Relaxed structures from a DFT study of Cr on Si's site at the Si core of the Frank partial of vacancy type in SiC (P63mc)

They can include metastable forms and reference structures, such as a clean host or a free molecule. Learned potentials proposed many of the starting structures, and made any amorphous part.

The defect in the dipole's cell (C360CrSi359, charge -2, net moment 2 μB), relaxed in r2SCAN:
720
Lattice="15.9459 -19.0004 0.0069 16.0182 19.0004 0.1043 0 0 12.3107" pbc="T T T"
Si 19.473 -8.43 0.045
C 14.191 -6.489 0.045
C 21.253 -8.992 0.051
Si 24.797 -8.017 0.07
C 19.476 -6.546 0.062
C 24.796 -6.149 0.071
Si 15.978 -5.929 0.059
Si 21.233 -5.855 0.067
Si 26.501 -5.2 0.081
C 16.022 -4.06 0.089
C 21.241 -3.999 0.076
C 10.704 -3.711 0.061
Si 17.789 -3.436 0.09
Si 12.543 -3.337 0.092
C 26.461 -3.261 0.086
C 17.856 -1.565 0.115
Si 16.123 -0.934 0.133
Si 21.325 -0.908 0.076
C 21.25 0.917 0.121
Si 19.531 1.542 0.127
C 8.986 2.868 0.114
C 14.287 3.413 0.145
C 19.489 3.416 0.116
Si 10.731 3.752 0.144
Si 21.264 3.945 0.105
Si 16.03 4.057 0.129
C 10.688 5.612 0.109
Si 7.121 5.754 0.064
C 21.283 5.823 0.096
C 16.008 5.932 0.108
Si 12.457 6.384 0.109
Si 17.773 6.566 0.1
C 7.13 7.66 0.064
C 12.467 8.263 0.092
C 17.768 8.46 0.085
Si 10.659 8.698 0.085
Si 15.992 9.08 0.086
C 10.661 10.579 0.071
C 12.681 -1.511 0.168
Si 10.973 -0.868 0.222
C 16.109 0.931 0.156
Si 14.38 1.552 0.183
C 11.035 0.92 0.279
Si 9.217 1.026 0.39
Si 6.355 0.229 1.224
C 7.996 -3.323 1.407
Si 4.457 -2.309 1.425
C 4.497 -0.358 1.353
Si 0.802 0.325 1.446
C 16.799 -16.75 1.485
C 18.626 -14.197 1.525
C 13.256 -14.021 1.516
Si 15.045 -13.479 1.523
Si 20.411 -13.514 1.549
C 15.051 -11.563 1.547
C 9.733 -11.11 1.526
Si 13.289 -10.825 1.541
C 7.945 -8.398 1.506
Si 11.512 -8.153 1.541
C 6.164 -5.682 1.48
Si 7.968 -5.231 1.465
C 2.632 -2.904 1.456
C 25.509 0.499 1.54
C 6.352 2.287 1.48
Si 2.672 2.88 1.478
C 20.406 -11.585 1.574
Si 18.611 -10.992 1.562
C 18.598 -9.094 1.578
C 13.266 -8.931 1.556
C 23.924 -8.737 1.603
Si 16.83 -8.454 1.574
Si 22.119 -8.291 1.594
C 16.84 -6.567 1.596
C 22.115 -6.425 1.605
C 11.516 -6.269 1.556
Si 18.608 -5.933 1.604
Si 13.335 -5.834 1.586
Si 23.862 -5.668 1.605
C 18.639 -4.063 1.624
C 13.39 -3.984 1.626
C 23.827 -3.848 1.608
Si 15.176 -3.418 1.633
Si 20.396 -3.398 1.623
Si 9.813 -3.013 1.603
C 29.116 -2.924 1.594
Si 25.394 -2.76 1.605
C 20.476 -1.541 1.643
Cr 23.94 -0.719 1.599
C 30.924 -0.302 1.574
Si 27.309 0.55 1.575
C 27.429 2.553 1.6
Si 29.222 3.045 1.601
Si 8.037 3.313 1.628
C 22.118 3.298 1.642
Si 23.896 3.753 1.608
C 8.031 5.224 1.615
C 23.941 5.616 1.615
C 18.642 5.925 1.639
Si 25.758 5.984 1.619
Si 9.778 6.108 1.64
Si 15.125 6.541 1.644
Si 20.424 6.484 1.63
C 9.798 7.991 1.625
Si 7.983 8.387 1.605
C 15.12 8.428 1.628
C 20.42 8.375 1.619
Si 23.995 8.706 1.617
Si 13.327 8.955 1.627
Si 18.659 9.068 1.62
C 13.315 10.855 1.611
C 18.643 10.97 1.607
Si 11.505 11.329 1.606
Si 22.203 11.404 1.605
Si 16.859 11.633 1.607
C 11.49 13.246 1.599
C 16.843 13.555 1.593
Si 13.214 14.107 1.596
Si 18.639 14.17 1.584
Si 14.976 16.76 1.578
C 15.264 -1.554 1.671
Si 13.541 -0.914 1.703
Si 18.725 -0.938 1.654
C 13.555 0.928 1.732
C 18.69 0.926 1.677
Si 22.208 1.417 1.668
Si 16.957 1.56 1.687
C 11.674 3.325 1.694
C 16.892 3.438 1.668
Si 13.406 3.995 1.68
Si 18.646 4.045 1.655
C 13.369 5.847 1.651
C 9.943 -1.18 1.79
Si 11.82 1.51 1.792
C 8.758 -0.07 2.039
C 7.28 -0.564 2.609
Si 7.178 -2.515 2.901
Si 3.571 0.305 2.928
C 14.07 -16.685 3.033
Si 15.888 -16.095 3.032
Si 8.846 -7.86 3.045
C 8.83 -5.957 3.022
Si 5.312 -4.954 3.012
C 5.346 -3.008 2.973
C 1.732 -0.324 2.973
Si 24.651 1.187 3.046
C 3.595 2.238 3.007
Si 5.408 2.91 3.029
C 15.927 -14.167 3.058
Si 17.721 -13.552 3.068
Si 12.389 -13.302 3.059
C 17.723 -11.634 3.095
C 12.388 -11.385 3.077
Si 15.947 -10.966 3.091
Si 21.267 -10.878 3.121
Si 10.637 -10.58 3.068
C 15.936 -9.072 3.108
C 21.253 -8.992 3.127
C 10.6 -8.684 3.074
Si 14.177 -8.367 3.101
Si 19.473 -8.43 3.123
Si 24.797 -8.018 3.14
C 14.191 -6.489 3.123
C 19.476 -6.546 3.141
C 24.796 -6.149 3.139
Si 15.978 -5.929 3.137
Si 21.232 -5.855 3.146
Si 10.657 -5.576 3.094
Si 26.502 -5.202 3.129
C 10.703 -3.711 3.139
C 26.462 -3.262 3.121
Si 28.159 -2.308 3.128
C 28.141 -0.261 3.125
Si 29.995 0.357 3.123
C 24.715 3.053 3.138
Si 26.563 3.308 3.138
C 5.389 4.874 3.08
Si 7.121 5.754 3.141
C 7.13 7.66 3.141
C 10.661 10.579 3.144
C 21.305 10.836 3.145
C 15.974 10.984 3.148
Si 14.173 11.564 3.147
Si 19.54 11.579 3.143
C 14.148 13.502 3.135
C 19.529 13.501 3.126
Si 15.928 14.191 3.13
C 15.91 16.118 3.116
Si 17.731 16.75 3.099
C 16.022 -4.06 3.166
C 21.241 -3.999 3.163
Si 17.789 -3.436 3.167
Si 12.543 -3.337 3.169
Si 22.985 -3.296 3.154
C 17.857 -1.565 3.192
C 12.681 -1.511 3.245
C 23.087 -1.451 3.248
Si 16.124 -0.935 3.208
Si 21.331 -0.912 3.21
C 16.112 0.931 3.227
C 21.287 0.917 3.242
Si 19.55 1.541 3.218
C 8.986 2.868 3.192
C 14.288 3.413 3.221
C 19.494 3.414 3.194
Si 10.73 3.753 3.221
Si 21.269 3.942 3.181
Si 16.031 4.057 3.204
C 26.61 5.24 3.158
C 10.688 5.612 3.186
C 21.285 5.82 3.166
C 16.008 5.932 3.184
Si 23.083 6.302 3.153
Si 12.457 6.384 3.186
Si 17.774 6.565 3.175
C 23.079 8.186 3.155
C 12.467 8.263 3.169
C 17.768 8.46 3.161
Si 10.659 8.698 3.161
Si 21.325 8.94 3.154
Si 15.992 9.08 3.163
Si 10.973 -0.869 3.299
Si 14.382 1.552 3.257
C 11.034 0.92 3.356
Si 9.216 1.026 3.466
Si 6.355 0.228 4.302
C 4.497 -0.359 4.431
Si 7.968 -5.232 4.543
C 7.996 -3.323 4.485
C 2.632 -2.905 4.534
Si 4.457 -2.309 4.503
Si 0.801 0.323 4.527
C 16.797 -16.751 4.564
C 18.626 -14.198 4.603
C 13.244 -14.037 4.594
Si 15.038 -13.488 4.6
Si 20.411 -13.514 4.627
C 15.047 -11.568 4.624
C 9.733 -11.108 4.604
Si 18.611 -10.993 4.64
Si 13.288 -10.826 4.619
C 13.266 -8.932 4.634
C 7.944 -8.397 4.583
Si 11.512 -8.153 4.619
C 11.515 -6.269 4.633
C 6.164 -5.682 4.558
C 25.336 0.428 4.64
C 6.352 2.287 4.558
Si 2.671 2.879 4.556
C 20.405 -11.585 4.651
C 18.598 -9.095 4.657
C 23.926 -8.738 4.678
Si 16.829 -8.455 4.653
Si 22.118 -8.297 4.671
C 16.839 -6.567 4.674
C 22.115 -6.435 4.683
Si 18.606 -5.934 4.682
Si 13.335 -5.834 4.664
Si 23.865 -5.7 4.684
C 18.634 -4.065 4.704
C 13.39 -3.984 4.704
C 23.842 -3.894 4.69
Si 15.175 -3.417 4.71
Si 20.387 -3.401 4.703
Si 9.813 -3.013 4.681
Si 25.481 -2.95 4.684
C 29.113 -2.927 4.669
C 15.263 -1.554 4.747
C 20.452 -1.546 4.738
Si 24.2 -1.084 4.685
Si 18.711 -0.936 4.737
C 30.922 -0.304 4.658
Si 27.228 0.518 4.654
C 27.387 2.517 4.678
Si 29.2 3.024 4.678
Si 8.037 3.313 4.706
C 22.1 3.338 4.733
C 16.89 3.44 4.743
Si 23.889 3.764 4.683
Si 18.645 4.047 4.731
C 8.031 5.224 4.692
C 23.94 5.624 4.687
C 13.369 5.847 4.728
C 18.641 5.926 4.715
Si 25.758 5.987 4.697
Si 9.778 6.107 4.718
Si 15.125 6.54 4.721
Si 20.423 6.486 4.704
C 9.799 7.99 4.702
Si 7.984 8.386 4.681
C 15.121 8.428 4.705
C 20.42 8.376 4.694
Si 23.995 8.707 4.694
Si 13.327 8.954 4.704
Si 18.659 9.068 4.696
C 13.315 10.854 4.688
C 18.643 10.97 4.684
Si 11.505 11.326 4.678
Si 22.202 11.404 4.682
Si 16.859 11.632 4.684
C 11.486 13.245 4.665
C 16.843 13.554 4.671
Si 13.213 14.103 4.671
Si 18.639 14.17 4.661
Si 14.975 16.758 4.655
Si 13.54 -0.914 4.779
C 13.555 0.928 4.807
C 18.677 0.928 4.751
Si 22.185 1.478 4.839
Si 16.949 1.561 4.76
C 11.674 3.325 4.771
Si 13.406 3.995 4.756
C 9.943 -1.18 4.868
Si 11.82 1.51 4.867
C 8.758 -0.07 5.117
C 7.281 -0.564 5.687
Si 7.179 -2.515 5.979
Si 3.571 0.304 6.006
C 14.055 -16.692 6.11
Si 15.88 -16.099 6.109
C 15.922 -14.172 6.135
Si 17.718 -13.555 6.146
Si 12.385 -13.304 6.137
Si 10.637 -10.58 6.146
Si 8.845 -7.86 6.122
C 8.83 -5.957 6.099
Si 5.312 -4.955 6.09
C 5.346 -3.008 6.051
C 1.732 -0.326 6.052
Si 24.472 1.25 6.104
C 3.594 2.237 6.085
Si 5.408 2.91 6.107
C 17.721 -11.636 6.173
C 12.387 -11.387 6.154
Si 15.945 -10.969 6.168
Si 21.267 -10.88 6.199
C 15.935 -9.074 6.185
C 21.253 -8.994 6.205
C 10.6 -8.684 6.152
Si 14.177 -8.368 6.179
Si 19.474 -8.431 6.201
Si 24.799 -8.029 6.222
C 14.191 -6.489 6.201
C 19.477 -6.546 6.218
C 24.8 -6.165 6.223
Si 15.977 -5.929 6.215
Si 21.235 -5.859 6.222
Si 10.657 -5.576 6.171
Si 26.516 -5.242 6.221
C 16.019 -4.06 6.244
C 21.246 -3.999 6.237
C 10.703 -3.711 6.216
Si 17.785 -3.436 6.245
Si 12.542 -3.337 6.247
Si 22.988 -3.306 6.226
C 26.49 -3.318 6.222
Si 28.162 -2.323 6.21
C 23.137 -1.416 6.239
C 28.093 -0.272 6.199
Si 29.973 0.352 6.198
C 24.708 3.084 6.218
Si 26.548 3.308 6.222
C 5.388 4.874 6.158
C 26.609 5.24 6.234
Si 7.121 5.753 6.219
C 21.278 5.837 6.246
Si 23.081 6.305 6.231
C 7.13 7.659 6.218
C 23.079 8.188 6.232
C 12.469 8.261 6.247
C 17.768 8.461 6.238
Si 10.662 8.695 6.239
Si 21.324 8.94 6.232
Si 15.992 9.08 6.24
C 10.665 10.575 6.222
C 21.304 10.836 6.222
C 15.974 10.983 6.226
Si 14.173 11.561 6.224
Si 19.539 11.579 6.22
C 14.146 13.499 6.212
C 19.529 13.501 6.203
Si 15.928 14.189 6.207
C 15.909 16.116 6.194
Si 17.73 16.749 6.177
C 17.848 -1.566 6.271
C 12.68 -1.511 6.322
Si 16.117 -0.933 6.287
Si 21.337 -0.911 6.27
C 16.104 0.932 6.302
C 21.226 0.913 6.328
Si 19.514 1.543 6.3
Si 14.376 1.553 6.333
C 8.986 2.868 6.269
C 14.286 3.414 6.298
C 19.484 3.418 6.273
Si 10.731 3.752 6.299
Si 21.252 3.967 6.266
Si 16.029 4.057 6.281
C 10.689 5.611 6.264
C 16.008 5.932 6.261
Si 12.458 6.383 6.264
Si 17.774 6.566 6.253
Si 10.973 -0.868 6.376
C 11.034 0.92 6.433
Si 9.216 1.026 6.544
Si 6.355 0.228 7.38
C 4.498 -0.359 7.508
C 16.793 -16.753 7.64
C 6.164 -5.682 7.636
Si 7.968 -5.232 7.62
C 7.996 -3.323 7.563
C 2.631 -2.905 7.611
Si 4.457 -2.31 7.58
Si 0.796 0.322 7.602
C 6.352 2.287 7.636
Si 2.669 2.878 7.633
C 18.624 -14.199 7.68
C 13.24 -14.04 7.672
Si 15.035 -13.491 7.678
Si 20.41 -13.515 7.704
C 15.046 -11.57 7.702
C 20.405 -11.586 7.729
C 9.733 -11.109 7.682
Si 18.61 -10.994 7.718
Si 13.287 -10.827 7.697
C 18.598 -9.095 7.734
C 13.265 -8.933 7.711
Si 16.829 -8.456 7.73
C 7.944 -8.398 7.662
Si 22.119 -8.299 7.749
Si 11.512 -8.153 7.697
C 11.515 -6.269 7.711
Si 13.334 -5.834 7.741
C 29.115 -2.931 7.75
C 30.911 -0.307 7.73
C 25.256 0.466 7.697
Si 27.18 0.52 7.729
C 16.842 13.554 7.748
Si 18.638 14.169 7.739
Si 14.974 16.756 7.733
C 23.925 -8.743 7.758
C 16.839 -6.568 7.751
C 22.116 -6.436 7.76
Si 18.607 -5.934 7.759
Si 23.865 -5.701 7.761
C 18.635 -4.065 7.779
C 13.389 -3.984 7.781
C 23.84 -3.888 7.764
Si 15.173 -3.417 7.787
Si 20.389 -3.403 7.779
Si 9.813 -3.013 7.759
Si 25.484 -2.951 7.762
C 15.259 -1.553 7.825
C 20.463 -1.55 7.797
Si 24.203 -1.078 7.751
Si 18.712 -0.936 7.808
C 18.651 0.926 7.829
Si 16.933 1.561 7.839
C 27.375 2.514 7.756
Si 29.19 3.019 7.757
Si 8.038 3.313 7.783
C 11.673 3.325 7.849
C 22.087 3.348 7.804
C 16.884 3.44 7.822
Si 23.879 3.767 7.767
Si 13.406 3.994 7.834
Si 18.638 4.05 7.81
C 8.032 5.224 7.77
C 23.936 5.627 7.768
C 13.37 5.846 7.806
C 18.639 5.929 7.794
Si 25.756 5.986 7.776
Si 9.779 6.107 7.796
Si 15.126 6.539 7.799
Si 20.42 6.493 7.785
C 9.8 7.99 7.781
Si 7.985 8.383 7.76
C 15.123 8.426 7.783
C 20.419 8.381 7.774
Si 23.995 8.706 7.773
Si 13.33 8.95 7.782
Si 18.658 9.07 7.775
C 13.318 10.849 7.767
C 18.642 10.971 7.762
Si 11.509 11.315 7.762
Si 22.202 11.403 7.76
Si 16.858 11.632 7.762
C 11.494 13.227 7.755
Si 13.215 14.098 7.752
C 9.944 -1.179 7.946
Si 13.538 -0.913 7.858
C 13.554 0.929 7.885
Si 11.819 1.51 7.946
Si 22.148 1.482 7.884
C 8.759 -0.07 8.195
C 7.281 -0.564 8.765
C 5.346 -3.008 9.129
Si 7.179 -2.515 9.057
C 1.732 -0.326 9.126
Si 3.571 0.304 9.082
C 14.053 -16.693 9.186
Si 15.879 -16.1 9.186
C 15.921 -14.172 9.213
Si 17.717 -13.555 9.223
Si 12.383 -13.306 9.215
C 12.387 -11.388 9.232
Si 15.944 -10.97 9.245
Si 10.637 -10.58 9.223
C 10.6 -8.684 9.23
Si 8.845 -7.86 9.2
C 8.83 -5.957 9.177
Si 10.657 -5.576 9.249
Si 5.312 -4.955 9.167
C 3.594 2.237 9.162
Si 5.408 2.91 9.184
C 5.388 4.874 9.236
C 17.721 -11.636 9.25
Si 21.267 -10.879 9.276
C 15.935 -9.074 9.262
C 21.253 -8.994 9.283
Si 14.177 -8.368 9.256
Si 19.474 -8.43 9.278
Si 24.799 -8.029 9.299
C 14.191 -6.489 9.278
C 19.477 -6.546 9.295
C 24.8 -6.165 9.299
Si 15.977 -5.929 9.292
Si 21.235 -5.859 9.3
Si 26.516 -5.241 9.303
C 16.019 -4.06 9.321
C 21.245 -3.999 9.312
C 10.703 -3.711 9.294
Si 17.785 -3.436 9.322
Si 12.543 -3.337 9.325
Si 22.987 -3.304 9.303
C 26.488 -3.318 9.299
Si 28.158 -2.323 9.288
C 17.847 -1.566 9.343
C 23.133 -1.415 9.281
Si 21.331 -0.909 9.332
C 28.083 -0.272 9.269
Si 29.968 0.352 9.27
Si 24.423 1.25 9.25
C 8.987 2.868 9.347
C 24.704 3.084 9.298
Si 26.541 3.304 9.301
C 19.48 3.419 9.349
Si 21.248 3.969 9.34
C 26.607 5.238 9.312
C 10.689 5.611 9.342
Si 7.121 5.753 9.297
C 21.276 5.838 9.326
C 16.008 5.933 9.341
Si 23.08 6.304 9.313
Si 12.458 6.383 9.342
Si 17.773 6.567 9.332
C 7.13 7.659 9.297
C 23.079 8.188 9.312
C 12.469 8.261 9.325
C 17.768 8.461 9.317
Si 10.662 8.695 9.319
Si 21.324 8.94 9.312
Si 15.992 9.08 9.319
C 10.665 10.575 9.304
C 21.304 10.836 9.301
C 15.974 10.983 9.305
Si 14.173 11.561 9.304
Si 19.539 11.579 9.299
C 14.146 13.499 9.293
C 19.529 13.501 9.281
Si 15.927 14.189 9.286
C 15.909 16.116 9.272
Si 17.73 16.749 9.254
C 12.681 -1.51 9.401
Si 16.116 -0.933 9.363
C 16.101 0.932 9.385
C 21.193 0.91 9.375
Si 19.496 1.544 9.367
Si 14.375 1.553 9.414
C 14.285 3.414 9.377
Si 10.731 3.752 9.377
Si 16.028 4.058 9.361
Si 10.973 -0.868 9.455
C 11.035 0.921 9.512
Si 9.217 1.026 9.622
Si 6.355 0.229 10.457
C 7.996 -3.323 10.64
C 4.497 -0.359 10.585
C 16.797 -16.752 10.716
C 13.242 -14.038 10.749
C 7.944 -8.398 10.74
C 6.164 -5.682 10.713
Si 7.968 -5.232 10.698
C 2.632 -2.905 10.689
Si 4.457 -2.309 10.658
Si 0.8 0.323 10.676
C 6.352 2.287 10.713
Si 2.671 2.879 10.709
C 18.626 -14.198 10.757
Si 15.037 -13.489 10.756
Si 20.411 -13.514 10.782
C 15.046 -11.569 10.78
C 20.405 -11.585 10.807
C 9.733 -11.109 10.759
Si 18.611 -10.993 10.795
Si 13.287 -10.826 10.774
C 18.598 -9.095 10.811
C 13.266 -8.932 10.789
C 23.926 -8.738 10.838
Si 16.829 -8.455 10.807
Si 22.118 -8.297 10.827
Si 11.512 -8.153 10.774
C 16.839 -6.568 10.828
C 22.115 -6.434 10.838
C 11.515 -6.269 10.789
Si 18.606 -5.934 10.836
Si 13.335 -5.834 10.819
Si 23.864 -5.698 10.837
C 23.841 -3.892 10.836
Si 9.813 -3.013 10.837
Si 25.477 -2.94 10.839
C 29.112 -2.927 10.829
Si 24.189 -1.071 10.816
C 30.92 -0.304 10.8
C 25.307 0.441 10.765
Si 27.207 0.518 10.812
C 27.383 2.514 10.834
Si 29.195 3.021 10.836
Si 23.882 3.757 10.847
C 8.032 5.223 10.848
Si 7.984 8.386 10.839
C 13.315 10.854 10.845
C 18.642 10.97 10.84
Si 11.504 11.326 10.846
Si 22.202 11.404 10.838
Si 16.859 11.632 10.84
C 11.486 13.245 10.844
C 16.843 13.554 10.826
Si 13.213 14.104 10.832
Si 18.639 14.17 10.817
Si 14.974 16.758 10.811
C 18.633 -4.066 10.855
C 13.39 -3.984 10.859
Si 15.176 -3.417 10.866
Si 20.386 -3.402 10.854
C 15.264 -1.553 10.905
C 20.448 -1.55 10.859
Si 13.541 -0.914 10.937
Si 18.706 -0.935 10.881
C 18.657 0.927 10.91
Si 22.175 1.469 10.871
Si 16.938 1.561 10.92
Si 8.038 3.313 10.861
C 11.674 3.325 10.927
C 22.092 3.34 10.87
C 16.886 3.44 10.901
Si 13.406 3.995 10.914
Si 18.641 4.048 10.89
C 23.938 5.622 10.851
C 13.369 5.847 10.885
C 18.64 5.927 10.873
Si 25.756 5.985 10.854
Si 9.779 6.107 10.874
Si 15.125 6.54 10.878
Si 20.422 6.488 10.867
C 9.799 7.99 10.859
C 15.121 8.428 10.861
C 20.419 8.378 10.854
Si 23.995 8.706 10.851
Si 13.327 8.954 10.86
Si 18.658 9.069 10.854
C 9.944 -1.179 11.024
C 13.555 0.929 10.967
Si 11.82 1.51 11.025
C 8.759 -0.07 11.273
C 7.281 -0.563 11.842
Si 7.179 -2.515 12.134
Si 5.312 -4.954 12.245
C 5.346 -3.008 12.206
C 1.731 -0.324 12.204
Si 3.57 0.305 12.159
C 3.595 2.238 12.239
C 14.068 -16.686 12.262
Si 15.887 -16.095 12.262
C 15.926 -14.168 12.29
Si 17.72 -13.553 12.3
Si 12.387 -13.303 12.292
C 17.723 -11.634 12.327
C 12.388 -11.385 12.31
Si 15.947 -10.966 12.322
Si 10.637 -10.58 12.3
C 15.936 -9.072 12.34
C 10.6 -8.684 12.307
Si 14.177 -8.367 12.333
Si 8.846 -7.86 12.278
C 8.83 -5.957 12.255
Si 10.657 -5.576 12.327
C 23.085 -1.448 12.274
C 28.139 -0.262 12.342
Si 29.993 0.356 12.343
Si 24.588 1.191 12.348
Si 5.408 2.91 12.261
C 5.389 4.874 12.313
C 15.91 16.118 12.349
Si 17.73 16.75 12.331
Si 21.267 -10.877 12.354
Si 22.985 -3.294 12.374
Si 28.158 -2.306 12.369
C 24.713 3.058 12.38
Si 26.557 3.304 12.382
C 26.609 5.239 12.389
Si 23.082 6.3 12.39
C 23.079 8.185 12.389
Si 21.325 8.939 12.39
C 21.305 10.836 12.379
C 15.974 10.984 12.382
Si 14.173 11.564 12.381
Si 19.54 11.579 12.376
C 14.148 13.502 12.37
C 19.529 13.501 12.359
Si 15.928 14.191 12.363
